[MACE-MPA-0 (machine-learned potential)] Co2PtNiCu4 (P3m1), (11-20) surface, 3.8 Å film: surface energy = 1.77 J/m2
[r2SCAN] ScIn2AlN4 (11-20) (R3m, rhombohedral), 7.9-Å-thick slab: surface energy = 2.14 J/m2
[PBEsol] Co4PtNi8 (100) (C2/m, monoclinic), 3.9-Å-thick slab: surface energy = 2.82 J/m2
[r2SCAN] CuTiGe (010) (Pnma, orthorhombic), 5.7-Å-thick slab: surface energy = 1.92 J/m2
[r²SCAN+D3(BJ)] Sc2InS (11-20) (R-3m, rhombohedral), 7.1-Å-thick slab: surface energy = 1.41 J/m2
[r²SCAN+SOC] Hf2ZrNbN4 (11-20) (P-6m2, hexagonal), 7.7-Å-thick slab (remark: doubtful: it includes the strain energy of another functional's geometry): surface energy = 2.46 J/m2
[HSE06] SrLa4Se5 (110) (I4/mmm, tetragonal), 9.1-Å-thick slab (remark: doubtful: it includes the strain energy of another functional's geometry): surface energy = 0.47 J/m2
[HISS] Ti3FeRh2 (P4/mmm), (101) surface, 11.2 Å film (remark: doubtful: it includes the strain energy of another functional's geometry): surface energy = 2.81 J/m2